Within r2SCAN+rVV10, triclinic K<sub>3</sub>Os(SO<sub>2</sub>)(CN)<sub>4</sub>·H<sub>2</sub>O (space group P-1, No. 2) is found to have a Bader partial charge averaged over S sites of 1.86 e.

Within r2SCAN, orthorhombic Ba<sub>2</sub>CuGe<sub>3</sub> (space group Fmmm, No. 69) is found to have an ε<sub>2</sub> at 0.5 eV excluding the intraband (Drude) term of 17, an ε<sub>2</sub> at 0.75 eV excluding the intraband (Drude) term of 22, an ε<sub>2</sub> at 1 eV excluding the intraband (Drude) term of 19, an ε<sub>2</sub> at 1.25 eV excluding the intraband (Drude) term of 14, an ε<sub>2</sub> at 1.5 eV excluding the intraband (Drude) term of 16 and an ε<sub>2</sub> at 2 eV excluding the intraband (Drude) term of 15.

Within r2SCAN, paraelectric tin hypothiodiphosphate is found to have an elastic shear modulus of 12.4 GPa, a tensile modulus of 30.7 GPa, a Poisson's ratio (μ) of 0.24, a calculated density of 3.39 g/cm3, a bulk modulus (K) of 18.3 GPa and an elastic anisotropy (universal index) of 2.3. When Sn2P2S6 (monoclinic, second modification) is measured, the density is 3.56 g/cm³.

orthorhombic Ba<sub>4</sub>PtSi<sub>3</sub> (space group Pmm2, No. 25) was studied in r2SCAN, where its ħω_p (intraband, unscreened) equals 2.04 eV, its minimum principal-axis bare plasma energy ħω_p,min equals 0.66 eV, its lowest plasmon energy equals 10.10 eV, its opaque-surface solar absorptance α<sub>sol</sub> equals 56 %, its visible light transmittance of a 10 nm film equals 39 % and its hyperbolic bandwidth equals 0.10 eV.